DFT results

crystal	functional	remark	result
MoO(OH)Cl₂ on Mo(321)	rev-vdW-DF2	-	shortest Mo-Mo bond length at the adsorbate/surface interface 2.65 Å; smallest bond length between Cl of the adsorbate and Mo of the surface 2.53 Å; smallest bond length between O of the adsorbate and Mo of the surface 1.96 Å; longest Mo–Cl bond in the adsorbed species 2.67 Å; longest Mo–O bond in the adsorbed species 2.06 Å; oxygen–hydrogen bond length in the adsorbate 0.98 Å
Mo(HBr)(NH₂)Br adsorbed on the Mo/N-terminated (001) surface of β-Mo₂N	rev-vdW-DF2	some starts fell apart, so it may be short-lived	shortest Mo-Mo bond length at the adsorbate/surface interface 2.27 Å; smallest bond length between Br of the adsorbate and Mo of the surface 2.64 Å; smallest bond length between N of the adsorbate and Mo of the surface 2.14 Å; longest Mo–Br bond in the adsorbed species 2.74 Å; bromine–hydrogen bond length in the adsorbate 1.47 Å; molybdenum–nitrogen bond length in the adsorbate 2.10 Å